Simulation summary

[DFT (r2SCAN)] Na2PdAu3 in No. 166: volume = 20 Å³/atom
[DFT (r2SCAN)] Li3Sr3La5O12 in Pm, (110) surface: surface energy = 0.9 J/m2